Compound & Symmetry & Method & Cell volume per atom [Å^3/atom] \\
\hline
HfTi2N2 & Immm & PET-OMAD-S (machine-learned potential) & 12.0 \\